Computed values

* Zn2CuAg12 [Immm]: r²SCAN+rVV10 (remark: doubtful: it includes the strain energy of another functional's geometry) formation energy referenced to the Immm phases of CuAg4 and ZnAg4 -2.621 meV per atom